Compound & Space group & Theory & Result & experiment \\
\hline
PdPtSi$_{2}$ & P2$_{1}$/m & MACE-MPA-0 (machine-learned potential) & G$_{Hill}$ 65.70 GPa; E$_{VRH}$ 173.9 GPa & - \\
ordered In$_{0.6}$Ga$_{0.2}$Al$_{0.2}$N & Cm & LDA & m$_{e}$* 0.11 m0 & - \\
ordered Mg$_{0.25}$Cd$_{0.25}$Zn$_{0.5}$O & P3m1 & r2SCAN & m$_{e}$* 0.25 m0 & - \\
Sr$_{2}$PbZrO$_{6}$ & Fm$\bar{3}$m & LDA & m$_{e}$* 0.38 m0 & - \\
ordered NbS$_{0.5}$Se$_{1.5}$ & P3m1 & PBE+D3(BJ) & cell volume per atom 20.6 A^3/atom & - \\
ZnSiN$_{2}$ & P3m1 & r2SCAN+D3(BJ) & cell volume per atom 10.4 A^3/atom & - \\
Mg$_{4}$ZrN$_{4}$ & P$\bar{4}$3m & PET-MAD-S 1.6 (machine-learned potential) & cell volume per atom 13.1 A^3/atom & - \\
Bi-II & - & PBEsol & lattice parameter a 6.935 Å; b-axis lattice constant 6.056 Å; unit-cell parameter c 3.342 Å; volumetric mass density 10.74 g/cc; average distance from each atom to its closest neighbor 3.178 Å; lattice parameter β (conventional cell) 113.0 ° & Bi (native bismuth, R-3m): density 9.8 g/cm³ \\